With HISS, we obtain for Be4HgSe2Te3 (space group R3m, rhombohedral) a theoretical band gap of 1.13 eV.